Calculated properties

formula; functional; result
NV⁻ defect with Sn(side) and Sn(back) in 3C-SiC (3% ¹³C, 6% ²⁹Si) strained by (+1.2, +1.2, 0)%; our DFT code (PBE, 216 sites) and PyCCE; "Fermi contact interaction for carbon-13 at C1 114 MHz; nuclear-spin quantum memories per color center 0.894; effective transverse relaxation time T_2* 0.411 µs; spin–spin relaxation time T_2 (Hahn echo) 1.02 ms"
NV⁻ in diamond (ε = (−1.8, −1.8, −1.8)%, [¹³C] = 1.4%); r²SCAN with core polarisation; Fermi contact interaction for carbon-13 at C1 156 MHz
negatively charged NV center with a back tin atom in cubic SiC at ¹³C and ²⁹Si abundances of 1.9% and 2.7%; VASP (PBE) and PyCCE; "Fermi contact interaction for carbon-13 at C1 60.1 MHz; nuclear-spin quantum memories per color center 0.397; effective transverse relaxation time T_2* 2.22 µs; spin–spin relaxation time T_2 (Hahn echo) 1.57 ms"